DFT results

ilmenite-type CuO3V (R-3), chlorine incorporated on the oxygen sublattice, optimal growth conditions for forming the defect by r2SCAN with HSE06 band edges (remark: further charges may be stable) => E_f(q = +1, E_F = E_VBM) 1.18 eV, E_f(q = 0, E_F = E_VBM) 2.17 eV, E_f(q = -1, E_F = E_VBM) 3.68 eV
AlHf3N (Cmcm), (130) surface, top layer Al, then 3 Hf by r2SCAN meta-GGA => perpendicular relaxation of the outermost aluminum atoms away from the slab's central plane 0.04 Å
orthorhombic AlPdY, (100) surface, top layer Y, then Al by r2SCAN meta-GGA => mean of the two principal surface stresses (tension positive) 1.1 N/m
gallium(III) nitride, calcium incorporated on the gallium sublattice complexed with scandium incorporated on the gallium sublattice by HSE06 hybrid DFT => association energy (isolated defects minus complex) for E_F at the VBM 0.04 eV, association energy (isolated defects minus complex) for E_F at midgap 0.02 eV, association energy (isolated defects minus complex) for E_F at the CBM 0.02 eV, association energy (isolated defects minus complex) for neutral pair from neutral constituents 0.01 eV
C-type lutetia, zirconium incorporated on the lutetium sublattice, 8a site at x = 0, y = 0, z = 0, growth conditions giving the lowest defect formation energy by r2SCAN with HSE06 band edges (remark: further charges may be stable) => energy of defect formation with the Fermi level at the gap centre -1.48 eV
Y4Se2S (R-3m), (10-17) surface, ending in Y2Se over S by r2SCAN+rVV10 => electron work function 2.90 eV
cotunnite-type CaH2 (Pnma), Sr on Ca's site by r2SCAN with HSE06 band edges => (2+/0) thermodynamic transition level above the valence band edge 0.92 eV, (2+/0) thermodynamic transition level below the conduction band edge 3.14 eV
C15 HfNi2, (100) surface, top layer a half layer of Hf, then 2 Ni by r2SCAN meta-GGA => mean of the two principal surface stresses (tension positive) 1.8 N/m
AsTiZr (I4/mmm), (001) surface, top layer Zr, then As by r2SCAN meta-GGA => perpendicular relaxation of the outermost zirconium atoms away from the slab's central plane -0.29 Å
CdN2Si (I-42d), (102) surface, top layer N, then Cd2Si2N2 by r2SCAN meta-GGA => perpendicular relaxation of the outermost nitrogen atoms away from the slab's central plane 0.08 Å
zinc-blende CdS (F-43m), F on S's site, in the growth that favours it most by r2SCAN with HSE06 band edges (remark: further charges may be stable) => energy of defect formation with the Fermi level at the gap centre 0.38 eV
AgNb3O8 (Ibam), hydrogen interstitial by r2SCAN with HSE06 band edges (remark: further charges may be stable) => number of unpaired spins in charge state +1 0.00, number of unpaired spins in charge state 0 1
ordered In0.75Ga0.25Sb (I-42m), (101) surface, top layer a half layer of In, then Sb, from the bulk band edges by HSE06 hybrid DFT => IP 4.61 eV
α-calcium pentafluoroaluminate, lanthanum incorporated on the calcium sublattice by HSE06 hybrid DFT => (+/−) thermodynamic transition level above the valence band edge 8.60 eV, (+/−) thermodynamic transition level below the conduction band edge 1.03 eV
Al2Ge2La (P-3m1), neutral lanthanum vacancy, La-rich by r2SCAN meta-GGA => formation enthalpy 2.82 eV
Ba2O6SrTe (C2/m), (001) surface, top layer a half layer of Sr, then O by r2SCAN meta-GGA => perpendicular relaxation of the outermost strontium atoms away from the slab's central plane -0.17 Å